When holes in BaSn3O4 (P-62c) is calculated with r²SCAN + SOC, the Seebeck coefficient at 600 K and a carrier concentration of 1e+18 cm⁻³ is 651 μV/K, the Seebeck coefficient at 600 K and a carrier concentration of 1e+19 cm⁻³ is 453 μV/K, the Seebeck coefficient at 600 K and a carrier concentration of 1e+20 cm⁻³ is 258 μV/K and the Seebeck coefficient at 600 K and a carrier concentration of 1e+21 cm⁻³ is 89 μV/K.
When holes in ordered Ga0.75Al0.25N (P-43m) is calculated with HSE06 + SOC, the Seebeck coefficient at 600 K and a carrier concentration of 1e+18 cm⁻³ is 750 μV/K, the Seebeck coefficient at 600 K and a carrier concentration of 1e+19 cm⁻³ is 552 μV/K, the Seebeck coefficient at 600 K and a carrier concentration of 1e+20 cm⁻³ is 354 μV/K and the Seebeck coefficient at 600 K and a carrier concentration of 1e+21 cm⁻³ is 166 μV/K.